Simulation summary

1. diamond cubic silicon, (C$_{i}$ + Sb$_{Si}$) complex, charge 0, spin 1/2, about Cs symmetry, nucleus: Si with 1 C at 1.77 Å, 2 Si at 2.31 Å and 1 Sb at 2.67 Å, 2.74 Å from the atom with the most spin: r²SCAN on HSE06 geometries integrated spin magnetization in the atom's Voronoi volume 0.017 electrons
2. O-precovered Ru(0001) (0.25 ML, hcp sites, 2×2), surface Ru atom (bonded to 9 Ru, and to N of the adsorbate; 1.2 Å below the adsorbate-free surface's top heavy atom) beside reacted NF3 (split into FN (on Ru) and 2 × F (on Ru)), coverage 0.99 per nm²: r²SCAN on r²SCAN+rVV10 geometries (remark: other products may be lower) Bader charge on Ru in the ground state 0.22 e, q$_{Bader}$(Ru) with the core hole (hole charge included) -0.10 e
3. periodic (111) heterostructure of alternating B1-phase MgO and BeO layers, 2 and 1 cation planes in turn, stress-free, space group Pc, pseudocubic axes a ≤ b ≤ c: LDA (remark: not checked against measurements; the rock-salt cell is probably only metastable; the rock-salt cell is far from its ideal form; functionals give different space groups) a 4.142 Å, unit cell parameter b 4.142 Å, unit cell parameter c 4.161 Å, formula-unit volume 17.83 Å^3, maximum deviation of the cell angles from 90° 2.5 degrees
4. MgO (space group Fm-3m), Cr on Mg's site: r2SCAN Cr local moment for q = +1 (PAW sphere) 2.63 μB, Cr local moment for q = 0 (PAW sphere) 3.35 μB
5. gaseous IrS3, name: iridium trisulfide: ωB97M-V//ωB97X-D3(BJ) (remark: spin-contaminated) anion relaxation energy (E$_{relaxed}$ − E$_{neutral}$ geometry) -0.07 eV
6. Si$_3$N$_4$/GaN(1$\bar{1}$00), N atom (bonded to 1 Si at 1.80 Å and 3 Ga at 1.95 to 1.99 Å; 0.7 Å into the GaN from the interface) in a stack: r²SCAN ΔSCF on HSE06 geometries (remark: atoms' shifts narrowly missed their lab check; one small model of the interface) ΔBE(N 1s) vs. the GaN interior mean 0.40 eV
7. Si vacancy with added 2 H near the interface of SiO2 on 4H-SiC(11-20), 2.3 Å into the 4H-SiC from interface 1: HISS (remark: one site in one model; shallow levels aren't counted; a broken-symmetry spin state) stable charge state at the VBM of 4H-SiC 0.00 e, stable charge q for a Fermi energy at the 4H-SiC conduction-band edge -2 e
8. amorphous oxide with a metal composition of In:Ga:Zn = 5:1:3, O atom (neighbours Ga at 1.97 Å (which has 6 O), In at 2.10 Å (6 O), In at 2.11 Å (6 O), In at 2.40 Å (5 O)), defect-free, quenched sample 4, 1 eV broadening, energy scale calibrated to ZnO's measured peak: r²SCAN with a full core hole (remark: such values missed their lab check; a learned potential made the glass) O K-edge absorption onset at a cross section of 0.25 Mb 531.96 eV, O K-edge XAS centroid (528–548 eV) 538.59 eV, X-ray absorption peak energy E$_p$ (O K edge, 1st of 2 peaks) 534.2 eV, hν at the 2nd of 2 O K-edge absorption maxima 538.8 eV
9. Si–C bond cleavage in the SiC or SiCO cluster model Si(CH$_2$SiH$_3$)F$_2$-CH$_2$SiH$_3$ by HF$_2$⁻ in aqueous solution, 3 further explicit waters, etchant at 1 mol/L, associative path: LC-ωPBE-D3(BJ)/SMD//B3LYP-D4 (remark: this method missed its lab check) Gibbs free energy of association of the separated reactants into the reactant complex at 25 °C 31.7 kJ mol⁻¹, ΔG‡(TS1) vs. separated reactants (Si–F formation, 25 °C) 50.1 kJ mol⁻¹, Gibbs free energy of the intermediate (adduct) relative to the separated reactants at 25 °C 33.0 kJ mol⁻¹, G(TS2) − ΣG(isolated reactants) for Si–C bond breaking with H transfer at 25 °C 145.9 kJ mol⁻¹, ΔG of the product complex vs. separated reactants (25 °C) -77.5 kJ mol⁻¹
10. bare (0001) surface of α-Al$_2$O$_3$: r²SCAN on r²SCAN+rVV10 geometries surface-normal component of the clamped-ion dielectric tensor at the center of a thin slab 3.2
11. N on O's site in amorphous In-Zn oxide (In:Zn = 1:1), at an O site originally bonded to Zn at 1.87 Å, Zn at 1.95 Å, In at 2.03 Å: HSE06 (remark: a learned potential made the glass; not checked against measurements, and a related check on crystals missed; the RPA puts such levels lower in energy; one site in one model) (+/-) CTL below the CBM 0.40 eV
12. gas-phase bond cleavage in SiFBrI⁻ yielding SiFI + Br⁻: ωB97M-V//ωB97X-D3(BJ) (remark: not checked against measurements) 0 K dissociation energy 1.89 eV
13. tetragonal lead titanate, Mo$_{i}$ center: r²SCAN with HSE06 band edges (remark: a lower state may be missing; an unsure finite-size correction) zero-phonon energy for hole capture at a centre of charge +3 1.83 eV, Franck-Condon shift d$_{FC}$ for capture of a hole by a center of charge +3 0.76 eV, average phonon energy ⟨ħω⟩ for hole trapping at a defect of charge +3 64 meV, S (Huang–Rhys, lower bound) for h⁺ capture at q = +3 11.8, classical NMP hole-capture barrier (initial charge state +3) 0.38 eV, 300 K emission peak width (FWHM) for capture of a VBM hole by the +3 charge state 0.56 eV
14. vacant O site near the interface of SiO$_2$ on both polar faces of GaN, 3.6 Å into the amorphous SiO2 from interface 1, the Ga face, (0001), of GaN against SiO2, at a site bonded to 2 Si: r2SCAN (remark: one site in one model; a metastable level in HSE06; a nearby site is lower; a lower state of another sort isn't counted; not converged with the cell's size; the same calculation in HSE06 missed its lab check) ε(+2/+1) − E$_{VBM}$, GaN 1.92 eV
15. 3-layer stack of GaS in AbbA BccB AbbA stacking, sites lettered from the bottom, anions in capitals: rev-vdW-DF2 (remark: not checked against measurements) valence band edge E$_v$ relative to the vacuum above the top surface -5.985 eV, CBM vs. vacuum (top surface) -4.141 eV
16. the gas-phase ion-pair formation e⁻ + NH2Cl → NH2⁺ + Cl⁻ + e⁻: CCSD(T)//ωB97X-D3(BJ) (remark: not checked against measurements) 0 K thermochemical limit for the reaction 10.12 eV
17. α-cristobalite SiO$_2$(101) surface with 4.9 single silanols/nm², etch step (*O)2SiF2 + H2O(g) + H2O(g) → (*O)SiF2(OH) + *OH + H2O(g) (H2O breaking the Si-O back bond, with a second H2O as the proton's relay; once the site has reacted with 1 HF), 1.63 nm² cell: HSE06-D3(BJ)//r²SCAN+rVV10 calculated band gap of the thin slab before the reaction step, including surface states 7.72 eV, HOMO level of the slab before the etch step (E$_{vac}$ = 0) -9.16 eV, LUMO level of the slab before the etch step (E$_{vac}$ = 0) -1.44 eV, calculated band gap E$_g$ of the thin slab after reaction (surface states included, any gas-phase product removed) 7.62 eV, highest occupied orbital energy ε$_{HOMO}$ of the slab relative to E$_{vac}$ (post-step, any volatile product removed) -8.98 eV, lowest unoccupied energy level of the slab relative to vacuum after the reaction step and removal of any gaseous product -1.35 eV
18. gaseous SiH2(vinyl), name: dihydrido(vinyl)silicon: ωB97M-V without VV10//ωB97X-D3(BJ) (remark: not checked against measurements) α$_{iso}$ (static, electronic) 9.05 Å^3
19. hydroxylated monoclinic ZrO2(-111), with 4.5 bridging OH per nm², (1-ethyl-1,4-cyclohexadiene)(ethylbenzene)ruthenium adsorbed, 1.33 nm² cell: ωB97M-V//r²SCAN+rVV10 (remark: not checked against measurements) adsorption energy of the intact molecule, negative when bound -1.24 eV
20. Ni substituting for Si at the Σ5 (210)[001] symmetric tilt grain boundary in fluorite NiSi2, substituting for Si 1.9 Å from the boundary plane, one antisite atom per 1.30 nm²: r2SCAN (remark: not checked against measurements) energy change on moving the solute from a substitutional site in bulk NiSi$_2$ to the segregation site 0.21 eV
21. reduced-density amorphous InGaZnO$_4$ (ρ = 5.53 g cm⁻³), O atom (bonded to 3 Ga; 2.44 Å from the defect) at an O vacancy holding one H (charge +1; as H on metal; the missing O was bonded to 1 In, 1 Ga and 1 Zn; nearest metals Ga at 1.7 Å, Zn at 2.0 Å, In at 2.3 Å, Ga at 2.8 Å and Ga at 3.3 Å): r2SCAN (remark: such values missed their lab check; a learned potential made the glass; includes a lasting rearrangement of the glass) nuclear quadrupole coupling constant C_Q of ¹⁷O 5.89 MHz, quadrupolar asymmetry 0.07
22. reaction Co(iPr-amd)* + H* → Co* + HiPr-amd* on Si-terminated CoSi2(111), HiPr-amd: N,N'-diisopropylacetamidine, iPr-amd: N,N'-diisopropylacetamidinate: optB88-vdW//rev-vdW-DF2 (remark: this method puts whole depositions too far uphill) energy of reaction with all species adsorbed separately 0.58 eV
23. a free-standing (111) film of 5 cation layers cut from polar orthorhombic (Pca21) HfO2, polar axis c, with 5 H2O taken up on each face per 45 Å² cell: r²SCAN+rVV10 (remark: not checked against measurements) average bond length of 3-fold coordinated O at the negative polar surface 2.10 Å, mean QTAIM charge of O coordinated by 3 cations at the negative-polarization surface -1.31 e, average bond length of 4-fold coordinated O at the negative polar surface 2.17 Å, mean QTAIM charge of O coordinated by 4 cations at the negative-polarization surface -1.34 e, mean metal–OH distance for OH bonded to 1 metal atom at the negative polar face 2.07 Å, mean Bader charge on OH bonded to 1 cation at the negative polar face -0.67 e
24. an isolated pair of neutral He and Si atoms, lowest electronic state found, head-on collision, by centre-of-mass energy: scalar-relativistic r²SCAN (remark: not checked against measurements) turning-point distance for a collision energy of 1000 eV 0.1648 Å, turning-point distance for a collision energy of 3000 eV 0.0822 Å
25. gas-phase electron-impact dissociative ionization GaCl$_2$(NH$_2$) + e⁻ → NH$_2$⁺ + GaCl$_2$ + 2e⁻: ωB97M-V//ωB97X-D3(BJ) (remark: not checked against measurements) 0 K thermochemical limit for the reaction 14.78 eV
26. wurtzite GaN (space group P63mc), Mg on Ga's site next to interstitial H, charge 0: r2SCAN (remark: such values missed their lab check, which had only other elements) average change in gallium 2p binding energy from its perfect-crystal value for 3 atoms 2.2 Å from the defect center (initial-state approximation) 0.39 eV, average change in gallium 2p binding energy from its perfect-crystal value for 3 atoms 4.0 Å from the defect center (initial-state approximation) 0.14 eV, initial-state ΔBE(Ga 2p) vs. defect-free crystal (single atom at r = 4.6 Å from defect center) -0.18 eV
27. amorphous Ta$_2$O$_5$ with 4.7 OH/nm², reaction HfCp(NMe2)3 → Hf(C5H5)(NMe2)2* + NMe2* (HfCp(NMe2)3 = (cyclopentadienyl)tris(dimethylamido)hafnium), 1.27 nm² cell: ωB97M-V//r²SCAN+rVV10 (remark: not checked against measurements; one patch of a glass that a learned potential made; the slab has a lower form) reaction energy with the products still adsorbed, referenced to the separated reactants -2.14 eV
28. O2 on Se's site in free-standing monolayer 1T-ZrSe2: rev-vdW-DF2 (remark: a shallow level, mostly set by the cell's size; depends on the cell's size; one charge is never the lowest in HSE06 (negative U); such values missed their lab check) (-/2-) CTL above the VBM 0.41 eV, (-/2-) CTL below the CBM 0.05 eV, (-1/-2) charge transition level relative to the vacuum level -5.35 eV
29. an N vacancy near the interface of Si4O5N2 on Si(001), 4.1 Å into the amorphous Si4O5N2 from interface 1, at a site bonded to 3 Si: HSE06 (remark: one site in one model; this method missed its lab check) isotropic hyperfine coupling constant A$_{iso}$ of the 29Si nucleus with the most spin density, charge state 0 -1037.8 MHz
30. process HCl + Si(NH$_2$)$_3$(NHSiH$_3$) → SiH$_3$(NH$_2$) + SiCl(NH$_2$)$_3$ in the aqueous phase, undissociated molecules at 1 mol/L in pure water, no explicit solvent: ωB97M-V/C-PCM//B3LYP-D4 (remark: checked against only a few measurements) free energy of reaction ΔG$_r$ (T = 25 °C) -42.7 kJ mol⁻¹
31. 4H-silicon carbide, (O$_{C}$ + O$_{C}$) complex, 4H polytype, charge 0, C1 symmetry, atom: the defect's O with the longer distance to its nearest Si, with 3 Si as neighbours: r2SCAN largest wavenumber from the one-atom partial Hessian (rest of the lattice frozen) 584 cm⁻¹, Einstein wavenumber along the intermediate principal axis (all other atoms fixed) 489 cm⁻¹, Einstein wavenumber along the softest principal axis (all other atoms fixed) 404 cm⁻¹
32. amorphous oxide with a metal composition of In:Ga:Zn = 1:3:6, Zn atom (bonded to 4 O and 1 H; to 4 O without the defect; 2.08 Å from the defect) at interstitial H (charge -1; as H on metal; nearest metals Ga at 1.6 Å, Zn at 2.1 Å, In at 2.7 Å, Zn at 3.2 Å and Ga at 3.3 Å): r2SCAN (remark: not checked against measurements; a learned potential made the glass; usually not the lowest form at this charge; includes a lasting rearrangement of the glass; without the cell's charged background, about 0.2 eV higher per unit of positive charge; with the core hole its sign may differ) initial-state Zn 1s core-level binding energy shift relative to the Zn average in the defect-free film -0.28 eV, Zn 1s binding energy shift in the initial-state approximation, relative to the same atom without the defect -0.41 eV